First-principles data

Q: What does r2SCAN+rVV10 give for La₄CoCu₃ [Pm]?
A: The magnetization M is 0.00 μ_B/atom.

Q: What does r2SCAN give for the (113) face of ordered MgTe₀.₂₅Se₀.₅S₀.₂₅ [P4̄m2]?
A: The surface energy σ is 0.60 J/m2.

Task: estimate the HSEsol result for Ca₈Y₇Bi₈InSe₃₂ [C2/m].
Answer: ΔEf -1.46 eV/atom

Task: estimate the r2SCAN result for Zr₃Co₈Cu [R3̄m].
Answer: surface energy weighted by Wulff facet area fractions 2.26 J/m2, dominant facet family's share of the equilibrium crystal shape (ECS) area 25 %, Wulff shape flatness 1.03, elongation of the equilibrium morphology 1, sphericity of the Wulff shape 0.97 and formation energy of a 5 nm nanoparticle 0.073 eV/atom

Task: estimate the the Bethe-Salpeter equation (on r2SCAN's bands, from HSE06's gap) result for Bi2Ga4O9 [Pbam] (gap: HSE06).
Answer: energy of the lowest optically active exciton (with Eg from HSE06) 3.94 eV

Q: What does r2SCAN give for V₃PdCu [P4/nmm]?
A: The maximum local moment m_max is 1.29 μ_B, the magnetic polarization J is 0.00 T, the absolute DOS spin polarization at EF is 0.00 % and the ferromagnetic stabilization energy relative to the lowest competing magnetic order is -23 meV per magnetic atom.

Q: What does DD-r2SCANH with spin-orbit coupling give for KCu₂TaSe₄ [Ama2]?
A: The calculated VBM–CBM gap is 3.01 eV.

Q: What does DD-r2SCANH with spin-orbit coupling give for ordered ZnTe₀.₅S₀.₅ [I4̄2d]?
A: The calculated VBM–CBM gap is 2.74 eV.
In the lab, ZnTe0.5S0.5 (alloy) shows a band gap of 2.36 eV.